Calculated properties

Calculations on the (011) surface of NiRu3Al4 (Pmmm) (ending in half a plane of NiAl over RuAl) with r2SCAN yield a WF of 4.12 eV.
Calculations on the hexagonal N3SiTi4 (10-11) surface (P6_3/mmc) (top layer Si (out of TiSi), then Ti, Ti, N, TiN, Si (out of TiSi), N, Ti (out of TiSi), Ti, Ti (out of TiN), Ti, N, N, N and TiN) with r2SCAN yield a WF of 3.26 eV.
With r2SCAN+rVV10, we obtain for the (001) surface of SrPd2Bi2 (P4/nmm) (ending in half a plane of Sr over Pd) a WF of 2.71 eV.
With r2SCAN, we obtain for the skutterudite Ge12LaPt4 (1 0 0) surface (top layer 3 Ge (out of 4 Ge), then 4 Pt) a WF of 4.53 eV.
Calculations on the A15 CoV3 (1 0 0) surface (top layer V2Co, then V) with r2SCAN yield a WF of 4.62 eV.
Calculations on the cubic BRh3Sm (1 1 1) surface (Pm-3m) (top layer B, then SmRh3) with r2SCAN yield a WF of 4.58 eV.
With r2SCAN, we obtain for the tetragonal AuSc2Zn (0 0 1) surface (P4/mmm) (top layer AuZn, then 2 Sc) a WF of 4.34 eV.
Calculations on the (0001) surface of Ba2Ta15O32 (R-3) (ending in half a plane of Ta over Ba) with r2SCAN yield a WF of 4.35 eV.
Calculations on the cubic CTi2 (1 1 0) surface (top layer a half-occupied layer of CTi2, then CTi2 and CTi2) with r2SCAN yield a WF of 3.79 eV.
With r2SCAN, we obtain for the orthorhombic Ge2HfSc (0 0 1) surface (Amm2) (top layer Hf, then Ge) a WF of 3.62 eV.
With r2SCAN, we obtain for the orthorhombic Mn3Si (0 1 0) surface (Pmmn) (top layer a half-occupied layer of Mn, then MnSi) a WF of 3.93 eV.
Calculations on the cubic AlRu2Sn (1 1 0) surface (Fm-3m) (top layer AlRu2Sn, then AlRu2Sn) with r2SCAN yield a WF of 4.65 eV.
With r2SCAN, we obtain for the hexagonal In3IrPtTi3 (11-20) surface (P-6) (top layer 2 In, then In) a WF of 4.31 eV.
Calculations on the (110) surface of Ti5Se4 (I4/m) (ending in Se over Ti) with r2SCAN yield a WF of 3.58 eV.
With r2SCAN, we obtain for the monoclinic C5NbTi5 (2 0 -1) surface (C2/m) (top layer Ti3C2, then Ti) a WF of 3.91 eV.
With r2SCAN, we obtain for the orthorhombic SiV2 (0 0 1) surface (Pnma) (top layer V, then Si) a WF of 4.48 eV.